{"compound": "KNbO3 (100) (Amm2)/Si (110) (Fd-3m) interface, fit 3", "method": "r²SCAN+rVV10", "W_sep [J/m²]": 1.16, "minimum interfacial distance [Å]": 1.66, "interfacial dipole [eV]": -2.90}
{"compound": "ThN (100) (Fm-3m)/Hf3Ge2 (100) (P4/mbm) interface", "method": "r²SCAN+rVV10", "W_sep [J/m²]": 2.87, "minimum interfacial distance [Å]": 2.13, "work function difference (ThN minus Hf3Ge2) [eV]": -0.884}